| Formula | Symmetry | Method | Energy separation between the two highest valence bands [eV] |
|---|---|---|---|
| IrPS | Pca2_1 | r²SCAN | 0.00 |